DFT results

Task: estimate the PBEsol result for Fe4CoPt2Ni in Cm.
Answer: lattice parameter a 8.093 angstrom, lattice constant b 3.694 angstrom, c 7.288 angstrom, mass density 12.48 g cm⁻³, nearest-neighbor distance averaged over all atoms 2.481 angstrom and β angle of the conventional unit cell 116.7 °

Q: What does PBE give for ZrWMo2N4 in P-3m1 (-1% biaxial strain in the (11-20) plane)?
A: The lattice parameter a is 2.889 angstrom, the c is 11.49 angstrom, the mass density is 10.36 g cm⁻³, the nearest-neighbor distance averaged over all atoms is 2.176 angstrom, the minimum first-shell distance around N is 2.151 angstrom and the longest center-to-vertex distance in the N coordination polyhedron is 2.294 angstrom.

Task: estimate the PBEsol result for Sr2PtTeO6 in C2/m.
Answer: lattice parameter a 10.84 angstrom, lattice constant b 5.472 angstrom, c 5.840 angstrom, mass density 6.199 g cm⁻³, nearest-neighbor distance averaged over all atoms 2.059 angstrom and β angle of the conventional unit cell 113.3 °

Q: What does PBEsol give for InGaPAs in P3m1?
A: The lattice parameter a is 4.068 angstrom, the c is 6.705 angstrom, the mass density is 5.018 g cm⁻³ and the nearest-neighbor distance averaged over all atoms is 2.431 angstrom.